Calculated properties

At the HSE06 on r2SCAN geometries level, a Ga atom (neighbours O at 1.80, 1.86 and 1.88 Å; H at 1.64 Å; nearest metal Zn at 2.98 Å; 1.64 Å from the defect) at an O vacancy holding two H (charge 0; as two H on metals; the missing O was bonded to 2 Ga and 1 Zn; nearest metals Ga at 1.7 Å, Ga at 1.9 Å, Zn at 3.4 Å, In at 3.9 Å and Ga at 4.1 Å) in InGaZnO4 (amorphous, low density, 5.24 g/cm³) (remark: such values missed their lab check; a learned potential made the glass) shows a ⁷¹Ga quadrupolar coupling constant C_Q of 14.2 MHz and a quadrupole asymmetry parameter η of 0.88.
At the r2SCAN level, a Ga atom (bonded to 5 O at 1.83 to 2.14 Å) in amorphous mixed oxide of indium, gallium and zinc in the atomic proportions 1:3:2 (no defects, quench #7) (remark: such values missed their lab check; a learned potential made the glass) shows a ⁷¹Ga quadrupolar coupling constant C_Q of 21.5 MHz and a quadrupole asymmetry parameter η of 0.17.
According to LAK on r2SCAN geometries, a Ga atom (bonded to 4 O; 2.93 Å from the defect) at an O vacancy holding one H (charge +1; as H on metal; the missing O was bonded to 3 Ga; nearest metals Ga at 1.7 Å, Ga at 2.0 Å, Ga at 2.0 Å, Ga at 2.9 Å and Ga at 3.1 Å) in Ga2O3 in the amorphous phase (remark: such values missed their lab check; a learned potential made the glass) has a ⁷¹Ga quadrupolar coupling constant C_Q of 26.8 MHz.